{"formula": "W substituting for Ni at the Σ11 (113)[1-10] symmetric tilt grain boundary in fluorite NiSi2", "case": "substituting for Ni 1.9 Å from the boundary plane, one solute atom per 0.72 nm²", "xc": "r2SCAN meta-GGA", "remark": "not checked against measurements", "impurity segregation energy with respect to a substitutional lattice site in bulk NiSi2 (negative if bound) [eV]": 0.22}
{"formula": "B on a Si site at the Si-terminated NiSi2(111)/O-terminated α-quartz SiO2(0001) coincidence interface", "case": "area per solute 0.88 nm², supercell with 7:4 surface cells, rotation angle 19.1°, in-plane strains in SiO2 of 2.4% and 2.4%", "xc": "DFT (PBEsol)", "remark": "not checked against measurements; an idealized interface, with no sites tried inside the SiO2; the partner has distorted", "solute segregation energy to the energetically preferred site from a substitutional site in bulk NiSi2 (negative if bound) [eV]": -1.14}
{"formula": "B substituting for Si at the coincidence interface of Si-terminated NiSi2(111) with Ta-terminated WC-type TaN(0001)", "case": "one solute atom per 0.88 nm², matched at 7:12 surface cells, rotated by 10.9°, TaN strained by -1% and -1%", "xc": "r2SCAN meta-GGA", "remark": "not checked against measurements; an idealized interface, with no sites tried inside the TaN", "solute segregation energy to the energetically preferred site from a substitutional site in bulk NiSi2 (negative if bound) [eV]": -0.97}